Calculations on a full inhibitor layer of benzaldehyde (bound by benzaldehyde → C7H5O* + ½ H2) on bare Ru(0001) (1.57 nm² cell, 2.5 molecules per nm²) with RPBE//r2SCAN+rVV10 (remark: r2SCAN+rVV10 missed its lab check on layers' densities and losses) yield a mean reaction energy per molecule of -0.30 eV and a reaction energy of putting back the most weakly held molecule of 0.37 eV.

Calculations on an O atom (bonded to 1 Ga and 2 Zn; to 1 In, 1 Ga and 1 Zn without the defect; 3.29 Å from the defect) at an O vacancy holding one H (charge -1; as H on metal; the missing O was bonded to 1 In, 1 Ga and 1 Zn; nearest metals In at 1.5 Å, Ga at 1.7 Å, Zn at 1.9 Å, Zn at 3.4 Å and Zn at 3.4 Å) in a-InGaZnO4 (low density, 5.24 g/cc) with LAK on r2SCAN geometries (remark: such values missed their lab check; a learned potential made the glass; metals trap two of the electrons, and in HSE06 such forms are almost never as stable as charge +1) yield a quadrupole coupling C_Q of ¹⁷O of -3.94 MHz.

With optB88-vdW//rev-vdW-DF2, we obtain for the dissociation of adsorbed SiHCH3 into adsorbed SiCH3 and H on W(110) (remark: the same calculation in rev-vdW-DF2 missed its lab check) an activation barrier from the adsorbed reactant of 0.04 eV.

Calculations on the reaction O-H* + Hf(NEtMe)4 → O-Hf(NEtMe)3* + HNEtMe (Hf(NEtMe)4 = tetrakis(ethylmethylamido)hafnium) on SiOCH model surface of methylated a-SiO2 (2.8 Si-CH3/nm², 1.4 OH/nm²) (1.45 nm² cell) with HSE06-D3(BJ)//r2SCAN+rVV10 (remark: not checked against measurements; one patch of a glass that a learned potential made; the slab may have a lower form) yield a reaction energy (from the separated reactants to the adsorbed products) of -2.59 eV, a reaction energy (from the separated reactants to the separated products) of -1.59 eV, a reaction energy (from the separated reactants to the separated products, with the surface annealed) of -1.78 eV and a desorption energy of the gaseous product of 1.00 eV.

With PBEsol, we obtain for a perovskite SrHfO3 supercell of 8 formula units with 1 Hf vacancy and 2 O vacancies (lowest arrangement found, stress-free, space group P1, pseudocubic axes a ≤ b ≤ c) (remark: the same calculation in r2SCAN+rVV10 missed its lab check) a soft-mode frequency along a of 219 cm-1, a soft-mode frequency along b of 55 cm-1, a soft-mode frequency along c of 198 cm-1, a soft-mode share of the ionic permittivity along a of 0.09, a soft-mode share of the ionic permittivity along b of 0.11 and a soft-mode share of the ionic permittivity along c of 0.11.

With r2SCAN+rVV10//rev-vdW-DF2, we obtain for SiI2(CH3)2* → SiI2CH3* + CH3* on Mo(110) (remark: the same calculation in rev-vdW-DF2 missed its lab check; the path may rise further; it probably has a faster way to split; only an estimate, as no saddle converged; further bonds break past the saddle) an activation barrier from the adsorbed reactant of 0.36 eV and an energy of the transition state relative to the gas-phase reactant of -1.25 eV.

With r2SCAN ΔSCF on r2SCAN+rVV10 geometries, we obtain for a C atom (in C8H8O2Ru; bonded to 2 H and 2 C; one of 2 alike) of the adsorbed product of the step Ru(chd)(CO)3 → Ru(chd)(CO)2* + CO (chd = 1,3-cyclohexadiene) on hydroxylated α-Al2O3(0001), with 15.3 bridging OH per nm² (coverage 0.73 per nm²) (remark: not checked against measurements; the product may have lower forms) a core-level C 1s binding-energy shift (relative to C bonded to 2 H and 2 C in gaseous Ru(chd)(CO)3) of -1.37 eV, an initial-state part of the C 1s shift (relative to C bonded to 2 H and 2 C in gaseous Ru(chd)(CO)3) of -0.72 eV and a final-state (screening) part of the C 1s shift (relative to C bonded to 2 H and 2 C in gaseous Ru(chd)(CO)3) of -0.65 eV.

With PBEsol, we obtain for Gd-doped m-Hf0.5Zr0.5O2 (P21/c), 6.25 cat% Gd, with 1.56% compensating O vacancies (clamped to the polar phase's (111) plane at +2% biaxial strain, in its own lowest orientation, one quasi-random Hf15Zr15Gd2O63 cell) (remark: not checked against measurements) a shortest edge of the pseudocubic cell of 4.979 Å, a middle edge of the pseudocubic cell of 5.135 Å and a longest edge of the pseudocubic cell of 5.326 Å.

With binary-encounter-Bethe (BEB) theory on Hartree-Fock orbitals with an ωB97M-V threshold, we obtain for gaseous TaF4(NHtBu) (name: (tert-butylamido)tetrafluorotantalum) (remark: not checked against measurements; Hartree-Fock's electronic state may differ from DFT's) a total electron-impact ionization cross section at 100 eV of 18.3 Å², a total electron-impact ionization cross section at 200 eV of 15.8 Å², a total electron-impact ionization cross section at 500 eV of 9.93 Å² and a total electron-impact ionization cross section at 1000 eV of 6.20 Å².

Calculations on a substrate-free HfO2 film 6 cation layers thick, cut parallel to the (010) plane of the monoclinic P21/c crystal (with 2 × (O replaced by 2 F) on each face per 26 Å² cell) with PBEsol on r2SCAN+rVV10 geometries (remark: not checked against measurements) yield a surface energy (mean of both faces, relative to the crystal and free HF and H2O at 0 K) of -1.00 J/m², an energy relative to the bulk monoclinic (P21/c) phase and free HF and H2O at 0 K of -274.3 meV per cation, an energy change from the bare film (per O replaced by 2 F, taking up HF and giving off H2O, negative if favorable) of -2.038 eV and a magnitude of the difference between its faces' vacuum levels of 0.00 eV.

Calculations on vacancy-compensated Be-doped Pca2₁ HfO2, Be on 3.12% of cation sites and vacancies on 1.56% of O sites ((001) film at +2% biaxial strain, one quasi-random Hf31BeO63 cell) with LDA (remark: not checked against measurements) yield a lattice constant a of 5.286 Å, a lattice constant b of 5.092 Å and a lattice constant c of 4.923 Å.

Calculations on Sn-site Zn neighboring Sn-site Nb in rutile O2Sn (P4_2/mnm) (charge -1) with r2SCAN yield a Bader charge of Sn (one atom 4.7 Å from the defect's centre) of 2.58 e and a Bader charge of Sn (one atom 4.9 Å from the defect's centre) of 2.58 e.

Calculations on Ga-site Pd in beta-Ga2O3 (C2/m) (on the 4i site with 6 O neighbours at a mean 2.00 Å) with HSE06 (remark: this charge state isn't settled) yield a distance from the Pd atom to its nearest neighbour, O (charge +1) of 1.97 Å, a displacement of the Pd atom from the lattice site (charge +1) of 0.09 Å, a distance from the Pd atom to its nearest neighbour, O (charge 0) of 1.97 Å, a displacement of the Pd atom from the lattice site (charge 0) of 0.07 Å, a distance from the Pd atom to its nearest neighbour, O (charge -1) of 2.11 Å and a displacement of the Pd atom from the lattice site (charge -1) of 0.02 Å.

Calculations on the gas-phase reaction Ti(OMe)4(NHMe2) → Ti(OMe)4 + HNMe2 with a collision-limit estimate on ωB97M-V//PBE0-D3(BJ) (remark: not checked against measurements; at the collision or kT/h limit) yield a log10 of an upper bound on the high-pressure rate constant in s⁻¹ (300 °C) of 13.1.

With PBEsol, we obtain for random substitution of silicon by tantalum in Si2Ta (P6_222) (12.2 per 100 lattice sites, or 18% of the Si sites) a root-mean-square displacement of the atoms from their lattice sites of 0.17 Å and a largest principal strain against the perfect crystal at equal volume (in any cell, uncertain by up to 2 points) of 2.2 %.

With ωB97M-V//ωB97X-D3(BJ), we obtain for the gas-phase dissociation GeMe(CF3)⁺ → GeMe + CF3⁺ (remark: not checked against measurements) a dissociation energy at 0 K of 2.90 eV.